Calculated properties

Calculations on an O vacancy with added H near the interface of HfO2/SiO2 on Si(001) (model 2) (0.8 Å into the amorphous SiO2 from interface 1, the upper (001) face of Si against SiO2) with HISS (remark: one site in one model; not checked against measurements) yield an energy of passivation with H₂ molecules as the source or sink of atoms (E_F midway between the Si VBM and CBM, negative if exothermic) of 1.07 eV.
Calculations on an O atom (bonded to 3 In and 1 Ga; 3.82 Å from the defect) at an O vacancy with one H 3.9 Å away (charge -1; as H on metal; the missing O was bonded to 2 Ga and 1 Zn; the metals nearest to the vacant site are Ga at 1.3 Å, Ga at 2.1 Å, In at 2.1 Å, Ga at 3.3 Å and Ga at 3.4 Å) in amorphous InGaZnO_x (In/Ga/Zn molar ratio 1/2/1) with HSE06 on r2SCAN geometries (remark: such values missed their lab check; a learned potential made the glass; metals trap two of the electrons, and in HSE06 such forms are almost never as stable as charge +1) yield an oxygen-17 quadrupolar coupling C_Q of 1.69 MHz.
Calculations on a Zn atom (with a share of the trapped electrons; neighbours O at 2.05, 2.11, 2.11 and 2.33 Å; nearest metal Ga at 2.41 Å; 5.27 Å from the defect) at interstitial H (charge -1; as a hydroxyl; nearest metals Ga at 2.3 Å, In at 2.6 Å, In at 2.8 Å, In at 2.8 Å and Ga at 3.0 Å) in amorphous In-Ga-Zn oxide (In:Ga:Zn = 3:1:2) with r²SCAN (remark: such values missed their lab check; a learned potential made the glass; it may ionize in a larger cell; metals trap two of the electrons, and in HSE06 such forms are almost never as stable as charge +1) yield an electric quadrupole interaction constant C_Q(⁶⁷Zn) of -9.7 MHz and an asymmetry parameter of the nuclear quadrupole interaction of 0.53.
Calculations on ZrCp(NMe2)3 adsorbed on W(110), with half a layer of O in threefold hollows (2×1) (coverage 0.88 per nm², intact) with vdW-DF2 (remark: not checked against measurements; at best metastable, as a reacted form is lower in r2SCAN+rVV10) yield a binding energy to the surface (negative if bound) of -0.45 eV.
With r2SCAN with a full core hole, we obtain for an O atom (neighbours Ga at 1.88 Å (which has 4 O), In at 2.13 Å (5 O), In at 2.23 Å (5 O), In at 2.53 Å (6 O); 1.82 Å from the defect) at an O vacancy (charge +2; the missing O was bonded to 1 In and 2 Ga; nearest metals Ga at 2.1 Å, Ga at 2.2 Å, In at 2.3 Å, Ga at 3.2 Å and In at 3.5 Å) in indium gallium oxide (amorphous, 2 In per 1 Ga) (spectrum broadened by 1 eV, photon energies calibrated using the experimental ZnO peak) (remark: not checked against measurements; a learned potential made the glass) a maximum cross-section σ_max of the 1st of 2 O K-edge absorption peaks of 1.60 Mb and an O K-edge absorption cross section at the 2nd of 2 peaks of 0.70 Mb.
Calculations on the oxygen–yttrium complex (ON–YAl) in AlN (aluminium nitride) (charge 0, spin 1/2, about C1 symmetry, nucleus: Al with 4 N at 1.87 to 1.90 Å, 3.09 Å from the atom with the most spin) with r2SCAN on HSE06 geometries (remark: this charge is never the stable one; the isotropic part lacks core polarization) yield a ²⁷Al isotropic hyperfine coupling constant of 32.1 MHz and an axial part b of the aluminum-27 hyperfine interaction (A∥ = A_iso + 2b) of 1.40 MHz.
Calculations on the magnesium–magnesium complex (MgB–MgB) in hexagonal boron nitride (at the measured lattice, charge -1, spin 1/2, about C1 symmetry, nucleus: B with 3 N at 1.38 to 1.46 Å, 1.38 Å from the atom with the most spin) with HSE (remark: this charge is never the stable one; in a test radical the isotropic part was over 25% off the all-electron value) yield an isotropic component of the boron-11 hyperfine interaction of -27.9 MHz and a ¹¹B anisotropic hyperfine constant b (A∥ = a + 2b) of 5.00 MHz.
Calculations on an O atom (bonded to 3 Ga; 2.00 Å from the defect) at an O vacancy holding one H (charge -1; as H on metal; the missing O was bonded to 3 Ga; nearest metals Ga at 1.5 Å, Ga at 2.1 Å, Ga at 2.4 Å, Ga at 3.7 Å and Ga at 3.8 Å) in amorphous InGaZnO_x (In/Ga/Zn molar ratio 1/4/1) with r²SCAN (remark: not checked against measurements; a learned potential made the glass; metals trap two of the electrons, and in HSE06 such forms are almost never as stable as charge +1; without the cell's charged background, about 0.2 eV higher per unit of positive charge; with the core hole its sign may differ) yield an initial-state O 1s binding energy relative to the average for oxygen in the defect-free film of 0.08 eV and an initial-state O 1s core-level shift (CLS) from the same atom's binding energy in the pristine structure of 0.32 eV.
With transition-state theory on r2SCAN+rVV10, we obtain for the reaction AsH2* + H* → AsH* + H2(g) (elimination from an adsorbed fragment; the group's H leaves with the other site's H) at two bonded surface atoms (Ge-AsH2 and Ge-H) on Ge(110) surface with all other surface sites capped by H (1.36 nm² surface cell) (remark: not checked against measurements) a log10(k/s⁻¹) at 300 °C of -1.0, a log10(k/s⁻¹) at 400 °C of 1.2 and a log10(k/s⁻¹) at 500 °C of 2.9.
Calculations on a Ga atom (bonded to 4 O at 1.82 to 1.85 Å) in indium gallium oxide (amorphous, 1 In per 5 Ga) (defect-free, melt-quenched sample 8) with r2SCAN with semicore states (remark: such values missed their lab check; a learned potential made the glass) yield a ⁷¹Ga QCC (C_Q) of -11.4 MHz.
Calculations on a Zn atom (bonded to 4 O; to 5 O without the defect; 3.71 Å from the defect) at an O vacancy holding one H (charge +1; as H on metal; the missing O was bonded to 2 In and 2 Zn; nearest metals Zn at 1.9 Å, In at 2.0 Å, Zn at 2.3 Å, In at 2.4 Å and Zn at 3.3 Å) in amorphous In-Zn oxide (In:Zn = 1:2) with r²SCAN (remark: not checked against measurements; a learned potential made the glass; without the cell's charged background, about 0.2 eV higher per unit of positive charge; with the core hole its sign may differ) yield an initial-state Zn 1s binding energy relative to the average for zinc in the defect-free film of 0.06 eV and an initial-state Zn 1s core-level shift (CLS) from the same atom's binding energy in the pristine structure of 0.21 eV.
With RPBE//rev-vdW-DF2, we obtain for the reaction Rh(MeCp)(chd)* → Rh(chd)* + (MeCp)* on Rh(111) precovered with 7.6 CO per nm² (1.57 nm² cell, chd: 1,3-cyclohexadiene) (remark: the clean surface's value is doubtful; the saddle is mainly another motion than the bond's breaking) a TS energy shift, covered minus clean surface, gas-referenced of 0.41 eV.
With r²SCAN, we obtain for an interstitial Ni atom in borosilicate glass with a B:Si ratio of 4:15 (charge state 0, averaged over cells) (remark: the glass is a bond-switching model) a Bader charge of Ni at the transition state of migration of 0.20 e, a net spin moment at the transition state of migration of 0.0 μ_B, a shortest interatomic distance to Ni at the migration transition state of 1.90 Å and a strain energy of the glass at the transition state of migration of 1.11 eV.
Calculations on the reaction Co(iPr-amd)2* → Co(CH3CH(CH3)NC(CH2)NCH(CH3)CH3)(iPr-amd)* + H* on Si-terminated CoSi2(111) precovered with 16.1 Si per nm² (1.49 nm² cell, iPr-amd: N,N'-diisopropylacetamidinate) with rev-vdW-DF2 yield a breaking C-H bond distance at the TS of 1.86 Å, an imaginary frequency of the transition state (magnitude, rigid slab) of 176 cm⁻¹, a Bader charge on the adsorbate in the transition state (net) of -0.34 e and a ΔE_ZPE‡ for the forward reaction of -0.19 eV.
With HSE, we obtain for V_O in a-In-Ga-Zn-O (In:Ga:Zn = 4:1:1) (averaged over 7 sites with 4 In neighbours around the O site, E_F at the CBM, relative to ½O₂) (remark: a learned potential made the glass; not checked against measurements; some of its traps are shallow in r2SCAN, and may ionise in a larger cell; at some sites another trap is over 1 eV lower) an E_f (q = 0) of 3.40 eV.
With rev-vdW-DF2, we obtain for Pt in place of one Ni atom in the top plane of the ferromagnetic Ni(100) surface a Δz of Pt from the topmost clean-surface atoms (positive outward) of 0.17 Å, an off-centre displacement of the platinum atom of 0.17 Å, a closest platinum–nickel contact distance of 2.52 Å, a QTAIM charge of Pt of -0.50 e, a magnetic moment change of the slab of -0.2 μ_B and a Δr_max (host atoms) of 0.05 Å.